Calculated properties

formula & case & method & remark & interatomic distance from the attacked Ga center to the leaving-group O [Å] & Ga(attacked)–Cl(molecule) distance [Å] & Cl(molecule)–H(transferred) distance [Å] & interatomic distance between the departing O and the migrating H [Å] \\
\hline
non-crystalline Ga$_2$O$_3$ & reaction Ga-O + HCl → Ga-Cl + H-O of one molecule with one Ga-O bond, in the reaction product formed at one typical 1.85 Å bond, where the attacked Ga had 4 O ligands and the departing O bound 3 Ga at 113° and 130° to that bond & r2SCAN+rVV10 & a learned potential made the glass; other bonds change too; the molecule falls apart with no barrier; the attacked bond doesn't fully break & 1.97 & 2.43 & 3.66 & 0.99 \\